DFT results

r²SCAN+rVV10 predicts that a Si(110) [Fd-3m]/Gd<sub>3</sub>NbO<sub>7</sub>(100) [Cmcm] stack, lattice match 2 has a work of separation of 1.73 J/m², a shortest distance across of 1.64 Å and an interface dipole of 3.11 eV. r²SCAN+rVV10 gives a LiF(100) [Fm-3m]/K<sub>3</sub>P(10-11) [P6<sub>3</sub>/mmc] stack a work of separation of 0.232 J/m², a shortest distance across of 2.63 Å and an interface dipole of 0.195 eV. r²SCAN+rVV10 gives a Mo<sub>2</sub>C(010) [Pbcn]/TiO<sub>2</sub>(101) [I4<sub>1</sub>/amd] stack (remark: this method failed a lab check: work of separation) a work of separation of 1.81 J/m². r²SCAN+rVV10 predicts that a ZnS(100) [F-43m]/HfO<sub>2</sub>(001) [P4<sub>2</sub>/nmc] stack, lattice match 2 has a work of separation of 0.462 J/m², a shortest distance across of 2.03 Å and an interface dipole of 0.531 eV. r²SCAN+rVV10 gives a LaTe(100) [Fm-3m]/WB<sub>2</sub>(0001) [P6<sub>3</sub>/mmc] stack a work of separation of 2.23 J/m², a shortest distance across of 2.61 Å and a contact potential of -3.61 eV. r²SCAN+rVV10 predicts that Fd-3m NdPt2(100) on F-43m CdS(100) (remark: this method failed a lab check: work of separation) has a work of separation of 1.89 J/m². r²SCAN+rVV10 gives a Mg(0001) [P6<sub>3</sub>/mmc]/YGe(010) [Cmcm] stack, lattice match 3 a work of separation of 1.61 J/m², a shortest distance across of 2.67 Å and a contact potential of -0.558 eV. r²SCAN+rVV10 gives a NaF(100) [Fm-3m]/CaBr<sub>2</sub>(110) [Pnnm] stack, lattice match 2 a work of separation of 0.126 J/m², a shortest distance across of 3.11 Å and an interface dipole of -0.150 eV. r²SCAN+rVV10 predicts that Fm-3m Rb2TeCl6(110) on Fd-3m Lu2Ti2O7(110) has a work of separation of 0.577 J/m², a shortest distance across of 2.71 Å and an interface dipole of 0.364 eV. r²SCAN+rVV10 gives a ZrO<sub>2</sub>(100) [Pca2<sub>1</sub>]/Zr<sub>3</sub>GeO<sub>8</sub>(001) [I-42m] stack a work of separation of 3.26 J/m², a shortest distance across of 2.16 Å and an interface dipole of 0.0559 eV. r²SCAN+rVV10 gives a GaP(110) [F-43m]/Ho<sub>2</sub>O<sub>2</sub>Se(01-11) [P-3m1] stack a work of separation of 0.767 J/m², a shortest distance across of 2.03 Å and an interface dipole of 1.24 eV. r²SCAN+rVV10 gives a TbPO<sub>4</sub>(100) [I4<sub>1</sub>/amd]/GaS(0001) [P6<sub>3</sub>/mmc] stack a work of separation of 0.363 J/m², a shortest distance across of 2.96 Å and an interface dipole of 0.189 eV.